Task: estimate the r²SCAN+rVV10 result for a surface Ti atom (bonded to 5 O, and to N of the adsorbate; 1.1 Å below the adsorbate-free surface's top heavy atom) beside the adsorbed product of the step Hf(NMe2)4 → Hf(NMe2)3* + NMe2* on clean rutile TiO2(110) surface (surface concentration Γ = 0.87 nm⁻²) (remark: the product may have lower forms).
Answer: shortest Ti–O bond length 1.91 Å, maximum Ti–O bond length 2.08 Å and Ti(surface)-N(adsorbate) bond distance 2.12 Å

Q: What does r²SCAN+rVV10 give for a surface Ti atom (bonded to 2 O and 3 N, and to N of the adsorbate; 1.1 Å below the adsorbate-free surface's top heavy atom; one of 2 alike) beside intact adsorbed NO on (111)-oriented TiN with O on every N site of the next growth layer and H attached to one of every three such O atoms (surface concentration Γ = 1.08 nm⁻²) (remark: an idealized termination; a bond of the surface opens)?
A: The shortest Ti–O bond length is 1.98 Å, the maximum Ti–O bond length is 2.00 Å, the shortest Ti–N bond length is 2.09 Å, the maximum Ti–N bond length is 2.21 Å and the Ti(surface)-N(adsorbate) bond distance is 2.00 Å.